{"formula": "rhombohedral RuCu₄", "sg": "R-3m, no. 166", "xc": "PBEsol", "average DOS within approximately ±0.2 eV of the Fermi level [states/eV per atom]": 0.670}
{"formula": "NbSSe", "case": "ultrathin sheet, in-plane εxx = εyy = +1.5%", "xc": "r2SCAN", "average DOS within approximately ±0.2 eV of the Fermi level [states/eV per atom]": 0.973, "ΔE vs. the undeformed cell [meV/atom]": 6.231, "mean normal membrane stress (tension positive) [N/m]": 1.971}
{"formula": "hexagonal Ba₂Ag₂PBi", "sg": "P-6m2, no. 187", "case": "-1.5% isotropic strain within the (11-20) plane", "xc": "PBEsol", "remark": "doubtful", "average DOS within approximately ±0.2 eV of the Fermi level [states/eV per atom]": 0.075}
{"formula": "monoclinic CoCu", "sg": "P2/m, no. 10", "xc": "PBEsol", "average DOS within approximately ±0.2 eV of the Fermi level [states/eV per atom]": 0.964, "near-EF spin polarization [%]": -64.83, "highest spin moment of any atom [μB]": 1.623}
{"formula": "Ag2Cu3NiSn2", "sg": "R3m", "case": "at 4.5 GPa", "xc": "LDA", "average DOS within approximately ±0.2 eV of the Fermi level [states/eV per atom]": 0.334}
{"formula": "tetragonal RbMnTe₂", "sg": "I-4m2, no. 119", "case": "+3% isotropic strain within the (100) plane", "xc": "SCAN", "average DOS within approximately ±0.2 eV of the Fermi level [states/eV per atom]": 0.397, "average electron speed at the Fermi level [10⁵ m/s]": 3.947, "near-EF spin polarization [%]": 99.97, "highest spin moment of any atom [μB]": 4.180}
{"formula": "trigonal AuCuSnBi", "sg": "P3m1, no. 156", "xc": "PBE", "average DOS within approximately ±0.2 eV of the Fermi level [states/eV per atom]": 0.448}
{"formula": "tetragonal CuZnO₂", "sg": "P-4m2, no. 115", "case": "+3% isotropic strain within the (001) plane", "xc": "PBE", "average DOS within approximately ±0.2 eV of the Fermi level [states/eV per atom]": 0.666}
{"formula": "hexagonal AgAl", "sg": "P-6m2, no. 187", "case": "-1% isotropic strain within the (0001) plane", "xc": "TPSS", "average DOS within approximately ±0.2 eV of the Fermi level [states/eV per atom]": 0.238, "average electron speed at the Fermi level [10⁵ m/s]": 9.971, "ΔE vs. the undeformed cell [meV/atom]": 1.631, "average in-plane stress (σxx + σyy)/2 (tensile > 0) [GPa]": -1.465}
{"formula": "orthorhombic PdSn₄", "sg": "Ccce, no. 68", "xc": "rev-vdW-DF2", "average DOS within approximately ±0.2 eV of the Fermi level [states/eV per atom]": 0.332}
{"formula": "tetragonal Pt₆AgIn", "sg": "P4/mmm, no. 123", "xc": "PBEsol", "average DOS within approximately ±0.2 eV of the Fermi level [states/eV per atom]": 0.880}
{"formula": "Au3CuSn4", "sg": "C2/m", "case": "-1% biaxial strain in the (001) plane", "xc": "PBEsol", "average DOS within approximately ±0.2 eV of the Fermi level [states/eV per atom]": 0.331, "ΔE vs. the undeformed cell [meV/atom]": 1.680, "average in-plane stress (σxx + σyy)/2 (tensile > 0) [GPa]": -1.169}